Computed values

formula & system & functional & Bader charge of the reacting Ru atom at the transition state [e] & Bader charge of the reacting Mo atom at the transition state [e] & Bader charge of the reacting F atom at the transition state [e] \\
\hline
clean (0001) facet of Ru & reaction MoOF4 → MoOF3* + F*, 1.01 nm² cell & r2SCAN+rVV10 & 0.28 & 2.19 & -0.67 \\